Calculated properties

Formula & System & Functional & Remark & Result \\
\hline
densified SiO₂ glass & one Kr atom, bottleneck geometry for a single cell: centre to nearest atom of the empty glass 2.16 Å, ring composition 9 Si and 9 O, shortest guest–glass separation Kr···O 2.62 Å & r²SCAN+rVV10 & not checked against measurements; the glass is a bond-switching model & activation energy for permeation, from the gas phase to the top of the easiest path through the glass 3.07 eV; diffusion activation energy ED (maximum along the most favourable pathway through the glass, measured from the most stable site) 2.82 eV; zero-point contribution to the permeation barrier 0.02 eV \\
monoclinic hafnium oxide & interstitial H complexed with C on the O site (Hᵢ–C_O), on O bonded to 4 Hf at 2.20 Å on average, magnetization 1 μB per cell at charge -2 and 0 μB per cell at charge -3 & DD-r²SCAN & one charge is never the lowest (negative U); the pair isn't bound at some charges; such values missed their lab check & Franck–Condon energy EFC in final charge state -2, from the ground-state geometry of initial charge state -3 1.00 eV; HR factor, q = -2, starting at the q = -3 geometry 27; effective harmonic phonon energy of the q = -2 potential energy curve in the -2/-3 configuration coordinate diagram 30 meV; Franck–Condon energy EFC in final charge state -3, from the ground-state geometry of initial charge state -2 1.01 eV; HR factor, q = -3, starting at the q = -2 geometry 26; effective harmonic phonon energy of the q = -3 potential energy curve in the -2/-3 configuration coordinate diagram 32 meV \\